Simulation summary

| Formula | Symmetry | Case | Method | Remark | Voronoi spin population of the atom [electrons] |
|---|---|---|---|---|---|
| diamond cubic Si | Fd-3m | Ge on Si's site next to interstitial H, charge 0, spin 1/2, about C3v symmetry, nucleus: Si with 4 Si at 2.35 to 2.36 Å, 5.75 Å from the atom with the most spin, mean of 3 alike | DD-PBE0 on HSE06 geometries | this charge is never the stable one; probably depends on the cell's size | 0.004 |